r2SCAN run on Ti2MoB6 [P6/mmm] finished: volume per atom = 8.6 Å3/atom